Calculated properties

Formula & Space group & System & Theory & Remark & Result \\
\hline
HfTi2V6Mn3 & Immm & - & HISS & - & volume 13 Å³ per atom \\
CAS2 & P-3 & - & AM05 & without LO-TO splitting & highest zone-center phonon 1148 cm⁻¹ \\
Ti$_3$WAl$_2$ & P4/mmm & - & PET-MAD-S 1.6 (machine-learned potential) & - & bulk modulus 124 GPa \\
SnGe$_2$Se$_6$ & C2/c & - & GGA-PBEsol & - & volume 28 Å³ per atom \\
Mg$_2$ScCu & P4mm & - & GGA-PBEsol & - & resistivity times mean free path, ρλ (in the basal plane) 11.35 10⁻¹⁶ Ω m²; resistivity times mean free path, ρλ (along c) 11.47 10⁻¹⁶ Ω m²; Poisson's ratio (Hill average) 0.247; longitudinal speed of sound in a polycrystal 5.364 km/s; transverse speed of sound in a polycrystal 3.107 km/s; elastic Debye temperature 382.8 K \\
zinc silicon nitride & R3m & - & GGA-PBEsol & without LO-TO splitting & highest zone-center phonon 999 cm⁻¹ \\
Sc3InN4 & I4/mmm & +2% uniaxial strain along [001], other dimensions held & r²SCAN & - & mean distance to the nearest neighbour 2.261 Å; shortest distance from Sc to its first shell of neighbours 2.240 Å; longest distance from Sc to its first shell of neighbours 2.326 Å \\
CaIn2O4 & Fd-3m & -1.2% biaxial strain in the (001) plane & SevenNet-0 (machine-learned potential) & without LO-TO splitting & highest zone-center phonon 557 cm⁻¹ \\